r²SCAN+rVV10 with HSE06 band edges run on hexagonal boron nitride (0001) on hexagonal gallium(II) sulfide (0001) finished: hole barrier from BN into GaS = -0.0861 eV, electron barrier from GaS into BN = 3.15 eV
DFT-PBEsol run on Ir2GaAl (P4/mmm), (103) surface finished: γ_surf = 1.81 J m⁻²
r²SCAN+rVV10 run on tetragonal Ga2AsP (100) [zincblende (110)]/cubic potassium zinc fluoride (110) interface finished: separation work = 0.874 J m⁻², d_min (film–substrate) = 1.96 Å, dipole potential step across the interface = -0.0519 eV
r²SCAN+rVV10 run on fcc gold (111)/tetragonal diiron boride (101) interface finished: separation work = 2.86 J m⁻², d_min (film–substrate) = 2.26 Å, ΔΦ (Au relative to Fe2B) = 1.02 eV
r²SCAN+rVV10 run on hexagonal BaAg5 (10-10)/cubic sodium chloride (100) interface finished: d_min (film–substrate) = 2.83 Å, dipole potential step across the interface = 0.771 eV
DFT-PBEsol run on double perovskite Ca2MgTeO6 finished: D_calc = 4.67 g/cm^3, formation energy with respect to competing phases = -16 meV per atom
a dielectric-dependent hybrid + spin-orbit coupling run on junction between calcium stannate and silver niobate, (001) orientation, at the in-plane lattice constant of Sr0.5Ca0.5HfO3 finished: hole barrier from CaSnO3 into AgNbO3 = -1.50 eV, calculated Eg(CaSnO3) = 4.61 eV, calculated Eg(AgNbO3) = 2.21 eV
HSE06 + spin-orbit coupling run on junction between AlAs0.375Sb0.625 and Hg0.3125Zn0.6875Se0.3125Te0.6875, (110) orientation, at the in-plane lattice constant of ZnTe (remark: this method failed a lab check: barrier for electrons) finished: electron barrier from AlAs0.375Sb0.625 into Hg0.3125Zn0.6875Se0.3125Te0.6875 = -0.607 eV
r²SCAN+rVV10 with HSE06 band edges run on orthorhombic yttrium fluoride (101) on monoclinic Zn3Mo2O9 (001) finished: hole barrier from YF3 into Zn3Mo2O9 = -2.92 eV, electron barrier from Zn3Mo2O9 into YF3 = 2.99 eV
r²SCAN+rVV10 run on F-43m GaP(110) on Pna21 MgSiN2(010) finished: separation work = 1.16 J m⁻², d_min (film–substrate) = 1.80 Å, dipole potential step across the interface = 0.821 eV
DFT-r2SCAN run on C49-TiSi2/zinc telluride (110) Schottky contact finished: energy per unit interface area = 0.948 J m⁻²
r²SCAN+rVV10 run on Fm-3m CdF2(111) on F-43m AlP(111)A, fit 2 finished: separation work = 2.33 J m⁻², d_min (film–substrate) = 1.78 Å, dipole potential step across the interface = -1.47 eV